DFT results

| formula | case | method | remark | ΔZPE of sublimation [kJ/mol] |
|---|---|---|---|---|
| 1/2 Co2(CO)8(s) → CoC4O4(g) | molecular crystal, sp. gr. P21/m, Z(primitive) = 4 | rev-vdW-DF2 | this method missed its lab check on differences between like compounds | -8.2 |
| solid Ag(C8H23Si3)(C11H20N2) (C8H23Si3 has SMILES CC[Si-]([Si](C)(C)C)[Si](C)(C)C, C11H20N2 has SMILES CC(C)(C)n1[c-][n+](C(C)(C)C)cc1) | molecular crystal, sp. gr. P-1, Z(primitive) = 2 | rev-vdW-DF2 | this method missed its lab check on differences between like compounds | -3.8 |
| sublimation of crystalline W2Br8S2 as intact molecules | molecular crystal, sp. gr. P21/c, Z(primitive) = 2 | rev-vdW-DF2 | this method missed its lab check on differences between like compounds | -2.0 |
| crystalline In(acac)3 | molecular solid, P21/c, 4 f.u. per primitive cell, assumed isostructural with the chromium analogue | rev-vdW-DF2 | this method missed its lab check on differences between like compounds | -5.1 |
| crystalline Pb(acac)2 | molecular crystal, sp. gr. P21/c, Z(primitive) = 4 | rev-vdW-DF2 | this method missed its lab check on differences between like compounds | -3.0 |
| solid C10H32Si6 (SMILES C[SiH]1[Si](C)(C)[Si](C)(C)[SiH](C)[Si](C)(C)[Si]1(C)C) | molecular crystal, sp. gr. P21/c, Z(primitive) = 2 | rev-vdW-DF2 | this method missed its lab check on differences between like compounds | -3.5 |
| solid C8H18Si2 (SMILES C[Si](C)(C)C#C[Si](C)(C)C) | molecular crystal, sp. gr. P21/c, Z(primitive) = 2 | rev-vdW-DF2 | this method missed its lab check on differences between like compounds | -4.4 |
| bulk solid Hf(NO3)4 | molecular solid, P21/c, 4 f.u. per primitive cell, assumed isostructural with the titanium analogue | rev-vdW-DF2 | this method missed its lab check on differences between like compounds | -3.8 |
| sublimation of crystalline Nb4F20 as intact molecules | C2/m phase, molecular solid, 1 formula unit in each primitive cell | rev-vdW-DF2 | this method missed its lab check on differences between like compounds | -4.2 |
| solid Ga(C9H11F6N2O)(Me)2 (C9H11F6N2O has SMILES CN(C)CCN=C(C=C([O-])C(F)(F)F)C(F)(F)F) | ordered P21/c representation of a disordered molecular crystal, 4-formula-unit primitive cell, hypothetically packed as in the analogous In compound | rev-vdW-DF2 | this method missed its lab check on differences between like compounds | -4.5 |
| solid Cu(C8H14NO)2 (C8H14NO has SMILES CC([O-])=CC(C)=NC(C)C) | molecular crystal, sp. gr. C2/c, Z(primitive) = 2 | rev-vdW-DF2 | this method missed its lab check on differences between like compounds | -3.0 |
| bulk solid SiBr4 | molecular crystal, sp. gr. P21/c, Z(primitive) = 4 | rev-vdW-DF2 | this method missed its lab check on differences between like compounds | -1.2 |
| solid C2H8Br2Si2 (SMILES Br[SiH2]CC[SiH2]Br) | molecular solid, SG Pbca, 4 f.u./cell | rev-vdW-DF2 | this method missed its lab check on differences between like compounds | -2.3 |
| solid Co(C6H10)(C5H5) (C6H10 has SMILES C=C(C)C(=C)C) | molecular crystal, sp. gr. P21/c, Z(primitive) = 4 | rev-vdW-DF2 | this method missed its lab check on differences between like compounds | -3.5 |
| the sublimation 1/2 Zn2(C10H24N3O)2(Et)2(s) → ZnC12H29N3O(g) (C10H24N3O has SMILES CN(C)CC([O-])(CN(C)C)CN(C)C) | molecular crystal, space group P-1, 1 formula unit per primitive cell | rev-vdW-DF2 | this method missed its lab check on differences between like compounds | -3.6 |
| 1/2 Al2(NiPr2)2H4(s) → AlC6H16N(g) | molecular crystal, sp. gr. C2/c, Z(primitive) = 2 | rev-vdW-DF2 | this method missed its lab check on differences between like compounds | -8.2 |
| sublimation Zr2(C8H13O3)2(OiPr)6(s) → Zr2(C8H13O3)2(OiPr)6(g) (C8H13O3 has SMILES CC([O-])=CC(=O)OC(C)(C)C) | molecular crystal, sp. gr. P-1, Z(primitive) = 2 | rev-vdW-DF2 | this method missed its lab check on differences between like compounds | -4.6 |
| solid Ni(C14H23)2 (C14H23 has SMILES CC(C)c1cc(C(C)C)c(C(C)C)[cH-]1) | P-1 phase, molecular solid, 1 formula unit in each primitive cell | rev-vdW-DF2 | this method missed its lab check on differences between like compounds | -3.0 |
| sublimation In2(OtBu)6(s) → In2(OtBu)6(g) | molecular crystal, space group P-1, 1 formula unit per primitive cell, an ordered model of a disordered crystal | rev-vdW-DF2 | this method missed its lab check on differences between like compounds | -3.0 |
| sublimation 1/2 Ga2(C7H13N2)2(Me)4(s) → GaC9H19N2(g) (C7H13N2 has SMILES CC(C)[N-]C1=NCCC1) | molecular solid, P21/c, 2 f.u. per primitive cell, assumed isostructural with the aluminum analogue | rev-vdW-DF2 | this method missed its lab check on differences between like compounds | -8.4 |
| solid Cu(C4H2Cl6N3)2 (C4H2Cl6N3 has SMILES N=C(N=C([NH-])C(Cl)(Cl)Cl)C(Cl)(Cl)Cl) | P-1 phase, molecular solid, 1 formula unit in each primitive cell | rev-vdW-DF2 | this method missed its lab check on differences between like compounds | -2.0 |
| sublimation of crystalline CdCl2 as intact molecules | layered structure, space group R-3m, 1 formula unit per primitive cell | rev-vdW-DF2 | this method missed its lab check on differences between like compounds | -2.2 |
| solid Mn(CO)5I | molecular crystal, space group Cmcm, 2 formula units per primitive cell | rev-vdW-DF2 | this method missed its lab check on differences between like compounds | -2.7 |
| solid Fe(C4H6)(CO)3 (C4H6 has SMILES C=CC=C) | molecular crystal, space group P212121 | rev-vdW-DF2 | this method missed its lab check on differences between like compounds | -3.1 |